DFT results

Task: estimate the DFT (LDA) result for a (110) slab of indium aluminum nitride (InAlN₂) in I-42d, no. 122 (d_slab = 9.9 Å).
Answer: ionization potential (IP) 5.59 eV

Task: estimate the DFT-PBE result for gallium aluminum oxide (GaAl₃O₆) in Cm, no. 8.
Answer: length of lattice vector a 12.05 Å, unit-cell parameter b 2.966 Å and cell length c 5.731 Å

Task: estimate the DFT-PBEsol result for La replacing Gd in Gd-Co compound GdCo₅ in P6/mmm, no. 191 (substitution level 1/6) (remark: not the ground state).
Answer: energy of substitution 0.43 eV

Task: estimate the HSE06@PBE result for indium aluminum phosphide (In₂AlP₃) in Imm2, no. 44.
Answer: computed Eg (direct) 2.136 eV

Task: estimate the PBE+D3(BJ) result for a neutral S-site vacancy in Hf₃SSe₅ in P3m1, no. 156 (63-atom supercell, referenced to the pure elements) (remark: doubtful).
Answer: defect formation energy 4.04 eV

Q: What does DFT-PBE give for Ti2CN in R-3m?
A: The length of lattice vector a is 3.031 Å, the cell length c is 14.88 Å, the theoretical density is 5.124 g/cm3, the avg. NN distance rNN is 2.142 Å and the shortest interatomic distance is 2.139 Å.

Q: What does DFT (LDA) give for Hf replacing Zr in zirconium tungsten carbide (ZrWC) in P3m1, no. 156 (substitution level 1/9) (remark: doubtful: it includes the strain energy of another functional's geometry)?
A: The energy of substitution is -0.17 eV.

Q: What does DFT-PBEsol give for a (100) slab of orthorhombic RuB₂ (d_slab = 8.6 Å)?
A: The near-Fermi-level density of states (DOS, window half-width ≈ 0.2 eV) is 0.289 states/eV per atom.